When NiBi2O6 (P42/mnm) (spins alternating (001) planes) is calculated with r2SCAN, the net magnetic moment is 0.00 μB per atom.
We ran LDA on Pd9Ni2Au (P4/mmm) (at 3 GPa) and found that its net magnetic moment is 0.25 μB per atom.
We ran r2SCAN on Fe3Co5Pd2 (P3m1) and found that its net magnetic moment is 1.83 μB per atom.
When monoclinic NiVSc2O6 (P2_1/c) is calculated with N12, the net magnetic moment is 0.21 μB per atom.
When tetragonal Ga4Fe5Mn (P4/mmm) (+1.12% shear, axes [100] and [001]) is calculated with PBEsol, the net magnetic moment is 0.44 μB per atom.
When trigonal CrLiCs2F6 (P-3m1) is calculated with r2SCAN, the net magnetic moment is 0.30 μB per atom.
We ran HSEsol on rhombohedral Mn2Se3 (R-3) and found that its net magnetic moment is 0.01 μB per atom.
We ran PBEsol on orthorhombic CrCa3N3 (Cmcm) (with the lattice vectors of Ca3TiN3) and found that its net magnetic moment is 0.14 μB per atom.
When cubic Mn6Zr2B (Fm-3m) (++− spin pattern) is calculated with PBEsol+SOC (remark: doubtful), the net magnetic moment is 0.46 μB per atom.
When SmAg2Ge2 (I4/mmm) (+1% biaxial strain in the (001) plane) is calculated with PBEsol, the net magnetic moment is 1.14 μB per atom.
When Fe3GaN (Cmcm) (+1.5% biaxial strain in the (001) plane) is calculated with r2SCAN, the net magnetic moment is 1.39 μB per atom.
We ran rVV10 on monoclinic Cr2MgCl6 (C2/m) and found that its net magnetic moment is 0.89 μB per atom.